DFT results

Task: estimate the r2SCAN result for Ca5 Cu1 Ga4 (P4/mmm).
Answer: unscreened free-carrier plasma energy ħω_p 5.83 eV, smallest eigenvalue of the unscreened plasma frequency tensor 5.16 eV, position of the lowest plasmon resonance 11.30 eV, −Re(ε)/Im(ε) at a wavelength of 633 nm 1.1, solar absorptivity of the opaque material 30 % and fraction of daylight transmitted by a 10-nm-thick film 42 %

Task: estimate the r2SCAN result for La3AgAl2 (P4/mmm).
Answer: unscreened free-carrier plasma energy ħω_p 3.30 eV, position of the lowest plasmon resonance 11.63 eV, −Re(ε)/Im(ε) at a wavelength of 633 nm 0.42, solar absorptivity of the opaque material 39 %, fraction of daylight transmitted by a 10-nm-thick film 22 % and width of the energy range where the principal components of Re ε differ in sign 0.00 eV

Task: estimate the r2SCAN result for TiNi6Al5 (Immm).
Answer: unscreened free-carrier plasma energy ħω_p 4.22 eV, smallest eigenvalue of the unscreened plasma frequency tensor 3.44 eV, position of the lowest plasmon resonance 17.36 eV, −Re(ε)/Im(ε) at a wavelength of 633 nm 0.03, solar absorptivity of the opaque material 43 % and fraction of daylight transmitted by a 10-nm-thick film 30 %

Q: What does r2SCAN give for C1 N2 O2 Y6 (C2/m)?
A: The unscreened free-carrier plasma energy ħω_p is 3.33 eV, the smallest eigenvalue of the unscreened plasma frequency tensor is 2.91 eV, the position of the lowest plasmon resonance is 13.57 eV, the solar absorptivity of the opaque material is 59 %, the fraction of daylight transmitted by a 10-nm-thick film is 59 % and the width of the energy range where the principal components of Re ε differ in sign is 0.00 eV.

Q: What does r2SCAN give for Cu5 La5 Ni2 (C2/m)?
A: The unscreened free-carrier plasma energy ħω_p is 2.97 eV, the smallest eigenvalue of the unscreened plasma frequency tensor is 2.44 eV, the position of the lowest plasmon resonance is 11.30 eV, the −Re(ε)/Im(ε) at a wavelength of 633 nm is 0.37, the solar absorptivity of the opaque material is 38 % and the fraction of daylight transmitted by a 10-nm-thick film is 29 %.

Task: estimate the r2SCAN result for SrZnSi (P63/mmc).
Answer: unscreened free-carrier plasma energy ħω_p 1.77 eV, smallest eigenvalue of the unscreened plasma frequency tensor 0.95 eV, position of the lowest plasmon resonance 12.08 eV, solar absorptivity of the opaque material 56 %, fraction of daylight transmitted by a 10-nm-thick film 26 % and width of the energy range where the principal components of Re ε differ in sign 0.00 eV

Task: estimate the r2SCAN result for Cr1 Mn6 N2 Sn1 (P4/mmm).
Answer: unscreened free-carrier plasma energy ħω_p 2.95 eV, position of the lowest plasmon resonance 14.63 eV, solar absorptivity of the opaque material 47 %, fraction of daylight transmitted by a 10-nm-thick film 27 % and absorptive part ε2 of the interband dielectric function averaged from 800 to 2500 nm 30

Task: estimate the r2SCAN result for Ba1 Ga1 Ir1 Zn2 (P4/mmm).
Answer: unscreened free-carrier plasma energy ħω_p 3.06 eV, smallest eigenvalue of the unscreened plasma frequency tensor 3.00 eV, position of the lowest plasmon resonance 12.34 eV, solar absorptivity of the opaque material 63 %, fraction of daylight transmitted by a 10-nm-thick film 35 % and width of the energy range where the principal components of Re ε differ in sign 0.00 eV

Q: What does r2SCAN give for zirconium (Zr) (P6_3/mmc)?
A: The unscreened free-carrier plasma energy ħω_p is 4.44 eV, the position of the lowest plasmon resonance is 16.26 eV, the −Re(ε)/Im(ε) at a wavelength of 633 nm is 0.03, the solar absorptivity of the opaque material is 37 %, the fraction of daylight transmitted by a 10-nm-thick film is 20 % and the width of the energy range where the principal components of Re ε differ in sign is 0.00 eV.

Q: What does r2SCAN give for marcasite-type nickel diantimonide?
A: The unscreened free-carrier plasma energy ħω_p is 4.90 eV, the smallest eigenvalue of the unscreened plasma frequency tensor is 4.42 eV, the position of the lowest plasmon resonance is 17.15 eV, the solar absorptivity of the opaque material is 39 %, the fraction of daylight transmitted by a 10-nm-thick film is 12 % and the width of the energy range where the principal components of Re ε differ in sign is 0.00 eV.

Task: estimate the r2SCAN result for Pd5PtSn4 (Immm).
Answer: unscreened free-carrier plasma energy ħω_p 4.50 eV, smallest eigenvalue of the unscreened plasma frequency tensor 4.09 eV, position of the lowest plasmon resonance 14.00 eV, −Re(ε)/Im(ε) at a wavelength of 633 nm 0.02, solar absorptivity of the opaque material 40 % and fraction of daylight transmitted by a 10-nm-thick film 25 %

Task: estimate the r2SCAN result for Au6 Sc1 Si2 (P4/mmm).
Answer: unscreened free-carrier plasma energy ħω_p 5.14 eV, −Re(ε)/Im(ε) at a wavelength of 633 nm 0.27, solar absorptivity of the opaque material 35 %, fraction of daylight transmitted by a 10-nm-thick film 27 %, width of the energy range where the principal components of Re ε differ in sign 0.00 eV and absorptive part ε2 of the interband dielectric function averaged from 800 to 2500 nm 40

Q: What does r2SCAN+rVV10 give for Ca1 In2 Sn1 Te4 (P2/m)?
A: The unscreened free-carrier plasma energy ħω_p is 2.82 eV, the smallest eigenvalue of the unscreened plasma frequency tensor is 2.36 eV, the position of the lowest plasmon resonance is 1.12 eV, the energy width of the transparent range above the plasmon is 0.00 eV, the solar absorptivity of the opaque material is 54 % and the fraction of daylight transmitted by a 10-nm-thick film is 23 %.

Q: What does r2SCAN give for Nb5 Rh1 Ta6 (Immm)?
A: The unscreened free-carrier plasma energy ħω_p is 6.04 eV, the smallest eigenvalue of the unscreened plasma frequency tensor is 5.53 eV, the position of the lowest plasmon resonance is 14.17 eV, the −Re(ε)/Im(ε) at a wavelength of 633 nm is 0.34, the solar absorptivity of the opaque material is 33 % and the fraction of daylight transmitted by a 10-nm-thick film is 22 %.

Q: What does r2SCAN give for ZrPd6Si4 (P-6m2)?
A: The unscreened free-carrier plasma energy ħω_p is 2.93 eV, the smallest eigenvalue of the unscreened plasma frequency tensor is 2.62 eV, the position of the lowest plasmon resonance is 18.20 eV, the solar absorptivity of the opaque material is 48 %, the fraction of daylight transmitted by a 10-nm-thick film is 25 % and the width of the energy range where the principal components of Re ε differ in sign is 0.00 eV.

Task: estimate the r2SCAN result for Au1 Li2 Sn1 (F-43m).
Answer: unscreened free-carrier plasma energy ħω_p 6.81 eV, position of the lowest plasmon resonance 2.27 eV, energy width of the transparent range above the plasmon 0.18 eV, −Re(ε)/Im(ε) at a wavelength of 633 nm 2.8, solar absorptivity of the opaque material 31 % and fraction of daylight transmitted by a 10-nm-thick film 83 %

Q: What does r2SCAN+rVV10 give for Ba2 Ca1 Ir1 (Immm)?
A: The unscreened free-carrier plasma energy ħω_p is 2.28 eV, the smallest eigenvalue of the unscreened plasma frequency tensor is 2.14 eV, the position of the lowest plasmon resonance is 5.91 eV, the solar absorptivity of the opaque material is 55 %, the fraction of daylight transmitted by a 10-nm-thick film is 44 % and the width of the energy range where the principal components of Re ε differ in sign is 0.00 eV.

Task: estimate the r2SCAN result for Pt1 Sn1 Sr1 (Pnma).
Answer: unscreened free-carrier plasma energy ħω_p 3.47 eV, smallest eigenvalue of the unscreened plasma frequency tensor 2.85 eV, position of the lowest plasmon resonance 12.36 eV, −Re(ε)/Im(ε) at a wavelength of 633 nm 0.26, solar absorptivity of the opaque material 45 % and fraction of daylight transmitted by a 10-nm-thick film 42 %

Task: estimate the r2SCAN result for As1 Te5 Ti4 (C2/m).
Answer: unscreened free-carrier plasma energy ħω_p 2.05 eV, smallest eigenvalue of the unscreened plasma frequency tensor 1.17 eV, position of the lowest plasmon resonance 17.87 eV, solar absorptivity of the opaque material 53 %, fraction of daylight transmitted by a 10-nm-thick film 42 % and width of the energy range where the principal components of Re ε differ in sign 0.00 eV

Q: What does r2SCAN give for C3 Mo2 Ti2 (C2/m)?
A: The unscreened free-carrier plasma energy ħω_p is 4.18 eV, the smallest eigenvalue of the unscreened plasma frequency tensor is 3.94 eV, the position of the lowest plasmon resonance is 23.42 eV, the solar absorptivity of the opaque material is 43 %, the fraction of daylight transmitted by a 10-nm-thick film is 23 % and the width of the energy range where the principal components of Re ε differ in sign is 0.00 eV.

Q: What does r2SCAN give for Ag2Au3Ga2 (C2/m)?
A: The unscreened free-carrier plasma energy ħω_p is 6.52 eV, the smallest eigenvalue of the unscreened plasma frequency tensor is 6.01 eV, the position of the lowest plasmon resonance is 11.12 eV, the −Re(ε)/Im(ε) at a wavelength of 633 nm is 1.0, the solar absorptivity of the opaque material is 25 % and the fraction of daylight transmitted by a 10-nm-thick film is 23 %.

Task: estimate the r2SCAN result for Co1 Ru1 Sc2 (Fm-3m).
Answer: unscreened free-carrier plasma energy ħω_p 4.02 eV, smallest eigenvalue of the unscreened plasma frequency tensor 3.92 eV, position of the lowest plasmon resonance 11.48 eV, solar absorptivity of the opaque material 45 %, fraction of daylight transmitted by a 10-nm-thick film 31 % and absorptive part ε2 of the interband dielectric function averaged from 800 to 2500 nm 32

Q: What does r2SCAN give for Mg1 Pt1 Zn2 (I4/mmm)?
A: The unscreened free-carrier plasma energy ħω_p is 6.71 eV, the smallest eigenvalue of the unscreened plasma frequency tensor is 5.40 eV, the position of the lowest plasmon resonance is 15.31 eV, the solar absorptivity of the opaque material is 38 %, the fraction of daylight transmitted by a 10-nm-thick film is 20 % and the width of the energy range where the principal components of Re ε differ in sign is 0.00 eV.

Task: estimate the r2SCAN result for Ag4 Mg2 Sr1 (I4/mmm).
Answer: unscreened free-carrier plasma energy ħω_p 5.43 eV, smallest eigenvalue of the unscreened plasma frequency tensor 5.34 eV, position of the lowest plasmon resonance 7.77 eV, −Re(ε)/Im(ε) at a wavelength of 633 nm 1.8, solar absorptivity of the opaque material 23 % and fraction of daylight transmitted by a 10-nm-thick film 38 %